Computed values

AlB2Ti2 (space group Cmmm); r²SCAN; energy of formation -0.82 eV per atom
ClIPd (space group P21212); HSE06; computed band gap 1.41 eV
KH2SCl (space group Pmma); r2SCAN+rVV10; energy of formation -0.98 eV per atom
Cr2NaO4 (space group Cmcm), double counting: following, kelvin: 600; PBEsol+DMFT at 600 K; magnetic ions' share of the states at the poorer edge of the gap by DMFT, taken as 0 if there is no gap or a wide band sets it 0.0 %; mean lasting moment of the Cr atoms by DMFT 2.4 μB
Fe2VS4 (space group Cc); a study of an altermagnet's splitting in HSE06 (with r2SCAN+rVV10's k-mesh correction) (remark: from a coarse k-mesh); mean altermagnetic splitting in HSE06 0.064 eV
tantalum monoboride (space group Cmcm); PBE; net moment 0.00 μB per atom
Ca2Ni7 (space group R-3m); r²SCAN; volume 13.9 Å³ per atom
(C2H4O)(Br2) (space group Cmcm); r2SCAN+D4; density 2.46 g/cm³
Tl2CdSiSe4 (space group I-42m); HSEsol; energy of formation -0.57 eV per atom
TmCuTeS (space group P21/c); r²SCAN; energy of formation -1.30 eV per atom
KLiSc2Se4 (space group R-3m); mBJ; computed excess of the least direct gap over the band gap in mBJ 0.59 eV
La5Pb3Se (space group P63/mcm); r²SCAN; bulk modulus 53 GPa
C3I2O3Os (space group C2/m); r2SCAN+D3; net moment 0.00 μB per atom
Sr2FeIrO6 (space group I4/mmm); r²SCAN; energy of formation -2.08 eV per atom
AgHgRbTe2 (space group Cccm); HSEsol; computed band gap 1.30 eV
nickel oxyhydroxide (space group P-3m1); r2SCAN+U; largest atomic moment 1.53 μB; magnetisation 0.34 T; size of the spin polarisation at Fermi level 100 %